Compound	Space group	Case	Theory	Remark	Result	expt.
rhombohedral Pb2ZrTiO6 (PZT 50/50)	R3m	Nb_Zr	r2SCAN with HSE06 band edges	less sure for a partly filled d or f shell; the carriers may be the host's own; a charge may not be stable; the host's gap is unsure; this method missed its lab check	transition level above valence band (0/-1) 3.36 eV; transition level below conduction band (0/-1) 0.52 eV	-
normal spinel magnesium aluminate	-	Cl_i	HSE06	a lower state may be missing; not converged with the cell's size; the host's gap may be too narrow; the guest may have taken a host atom's site; this method missed its lab check	transition level above valence band (+1/-1) 3.59 eV; transition level below conduction band (+1/-1) 3.59 eV	-
α-germanium telluride	R3m	Ti_Ge	DD-RSH-CAM	spin-orbit coupling matters here, and is left out; less sure for a partly filled d or f shell; a charge may not be stable; this method missed its lab check	transition level above valence band (+1/0) 0.06 eV; transition level below conduction band (+1/0) 0.49 eV	-
diamond-cubic Ge	Fd-3m	Fe on Ge's site, net spin 2 μB at charge 0 and 3 μB at charge -1, in a metastable form at charge -1	DD-r2SCAN	the spin is unsure; may be a broken-symmetry spin state; depends on the cell's size	transition level above valence band (0/-1) 0.18 eV; transition level below conduction band (0/-1) 0.52 eV	Ge (Fd-3m): defect level above the valence band = 0.34 eV (for Fe, acceptor, lower of two levels), defect level below the conduction band = 0.27 eV (for Fe, acceptor)